Calculated properties

| formula | space group | case | theory | remark | result |
|---|---|---|---|---|---|
| cubic Sc-Cu-Sn compound ScCuSn(100) surface | F-43m, no. 216 | - | DFT (r2SCAN) | on (100), nearest to Cu | r²SCAN co-adsorption energy of adjacent CH$_{4}$ fragments -0.37 eV |
| cubic europium iridium phosphide (EuIrP) | P2$_{1}$3, no. 198 | (110) surface | DFT (r2SCAN) | - | r²SCAN co-adsorption energy of adjacent CH$_{4}$ fragments -0.28 eV; r2SCAN molecular adsorption energy of CH$_{4}$ -0.20 eV |
| hexagonal thorium rhodium phosphide (ThRhP) | P-6m2, no. 187 | (10-11) surface | DFT (r2SCAN) | on the Rh side of (10−11), nearest to Rh | r²SCAN co-adsorption energy of adjacent CH$_{4}$ fragments -0.49 eV |